Calculations on the vacancy-ordered double perovskite Rb2PdCl6(110) surface (top layer 2 Cl, then Rb2PdCl2) with r²SCAN+rVV10 yield an occupied surface-state level above the bulk VBM of 0.19 eV and a direction-averaged surface stress (tensile positive) of 0.0 N/m. Calculations on a (100) slab of usovite (Ba2CaMgAl2F14) (top layer F, then Ba) with r²SCAN yield an occupied surface-state level above the bulk VBM of 0.27 eV and a direction-averaged surface stress (tensile positive) of 0.4 N/m. Calculations on the Zn2SiO4(11-20) surface (space group R-3) (top layer half a plane of O, then 2 O and Zn2Si) with r²SCAN yield an occupied surface-state level above the bulk VBM of 0.69 eV and a direction-averaged surface stress (tensile positive) of -0.8 N/m. Calculations on the BiScO3(11-20) surface (space group R3c) (top layer O, then O and O) with r²SCAN yield an occupied surface-state level above the bulk VBM of 0.48 eV, an offset of the empty surface band minimum below the bulk CBM of 0.18 eV and a direction-averaged surface stress (tensile positive) of 1.0 N/m. With r²SCAN, we obtain for the Ba2MgB6O12(10-11) surface (space group R-3) (top layer O, then O and 2 B) an occupied surface-state level above the bulk VBM of 0.22 eV, an offset of the empty surface band minimum below the bulk CBM of 0.26 eV and a direction-averaged surface stress (tensile positive) of -1.1 N/m. With r²SCAN+U, we obtain for the (01-12) surface of Mn3CrO6 (space group R-3) (ending in O over O and Mn) an occupied surface-state level above the bulk VBM of 0.12 eV and a direction-averaged surface stress (tensile positive) of -0.5 N/m. Calculations on the Y3TaO7(011) surface (space group Cmcm) (top layer O, then 2 O) with r²SCAN yield an occupied surface-state level above the bulk VBM of 0.19 eV, an offset of the empty surface band minimum below the bulk CBM of 0.10 eV and a direction-averaged surface stress (tensile positive) of 2.5 N/m. With r²SCAN, we obtain for the Sr3W2O9(110) surface (space group C2/c) (top layer half a plane of O, then O, W, SrO, half a plane of O and SrO) an occupied surface-state level above the bulk VBM of 0.14 eV and a direction-averaged surface stress (tensile positive) of 0.3 N/m. Calculations on the Mg2AuGaSe4(001) surface (space group I-42m) (top layer half a plane of Mg, then 2 Se) with r²SCAN+rVV10 yield an occupied surface-state level above the bulk VBM of 0.18 eV and a direction-averaged surface stress (tensile positive) of 0.2 N/m. Calculations on the ordered Hf0.5Zr0.5O2(100) surface (space group I41md) (top layer O, then HfZrO2) with r²SCAN yield an occupied surface-state level above the bulk VBM of 0.22 eV, an offset of the empty surface band minimum below the bulk CBM of 0.37 eV and a direction-averaged surface stress (tensile positive) of 0.9 N/m. With r²SCAN, we obtain for the (100) surface of ZnAl2Se4 (space group I-4) (ending in half a plane of Se over ZnAl2) an occupied surface-state level above the bulk VBM of 1.01 eV and a direction-averaged surface stress (tensile positive) of 0.0 N/m. Calculations on the (021) surface of α-PbO2-type GeO2 (space group Pbcn) (ending in O over O and Ge) with r²SCAN yield an occupied surface-state level above the bulk VBM of 0.32 eV and a direction-averaged surface stress (tensile positive) of 0.7 N/m. With r²SCAN, we obtain for the KSmP4O12(110) surface (space group C2/c) (top layer O, then Sm) (remark: 4f levels left out) an occupied surface-state level above the bulk VBM of 0.50 eV and a direction-averaged surface stress (tensile positive) of -1.1 N/m. With r²SCAN+rVV10, we obtain for the AgC2N3(001) surface (space group Pnma) (top layer N, then CN and AgC) an occupied surface-state level above the bulk VBM of 0.24 eV and a direction-averaged surface stress (tensile positive) of 0.1 N/m. Calculations on the (10-1) surface of ScRhO3 (space group P21/c) (ending in half a plane of O over Sc) with r²SCAN yield an occupied surface-state level above the bulk VBM of 0.35 eV, an offset of the empty surface band minimum below the bulk CBM of 0.93 eV and a direction-averaged surface stress (tensile positive) of 0.5 N/m. With r²SCAN, we obtain for the BeP2(111) surface (space group P41212) (top layer half a plane of Be, then BeP) an occupied surface-state level above the bulk VBM of 0.32 eV, an offset of the empty surface band minimum below the bulk CBM of 0.97 eV and a direction-averaged surface stress (tensile positive) of 0.7 N/m. With r²SCAN, we obtain for the Sr2RhF8(010) surface (space group C2/m) (top layer 2 F, then Sr2RhF4) an occupied surface-state level above the bulk VBM of 0.30 eV and a direction-averaged surface stress (tensile positive) of 0.4 N/m. Calculations on the SrLaMgTaO6(010) surface (space group Pc) (top layer O, then O and La) with r²SCAN yield an occupied surface-state level above the bulk VBM of 0.89 eV and a direction-averaged surface stress (tensile positive) of 0.6 N/m. With r²SCAN, we obtain for the Ba2P6O17(001) surface (space group P21) (top layer half a plane of O, then O, half a plane of P, O, O, half a plane of O and O) an occupied surface-state level above the bulk VBM of 1.62 eV, an offset of the empty surface band minimum below the bulk CBM of 0.14 eV and a direction-averaged surface stress (tensile positive) of 0.2 N/m. With r²SCAN, we obtain for the Cs2WO4(100) surface (space group Pnma) (top layer Cs, then 3 O, W and CsO) an occupied surface-state level above the bulk VBM of 0.62 eV and a direction-averaged surface stress (tensile positive) of 0.1 N/m. With r²SCAN, we obtain for the Ba2Cu(BO3)2(001) surface (space group C2/m) (top layer Ba, then 2 O) an occupied surface-state level above the bulk VBM of 0.24 eV and a direction-averaged surface stress (tensile positive) of 0.7 N/m. Calculations on the CaTi2O4-type MgAl2O4(100) surface (top layer MgAl2O4, then MgAl2O4) with r²SCAN yield an occupied surface-state level above the bulk VBM of 0.14 eV, an offset of the empty surface band minimum below the bulk CBM of 2.47 eV and a direction-averaged surface stress (tensile positive) of 0.3 N/m. With r²SCAN, we obtain for the Al2Ge2O7(001) surface (space group P21/c) (top layer half a plane of O, then O) an occupied surface-state level above the bulk VBM of 0.94 eV and a direction-averaged surface stress (tensile positive) of 1.6 N/m. Calculations on the Aurivillius-phase SrBi2Ta2O9(110) surface (space group Cmc21) (top layer BiO, then O) with r²SCAN yield an occupied surface-state level above the bulk VBM of 0.72 eV and a direction-averaged surface stress (tensile positive) of -0.7 N/m.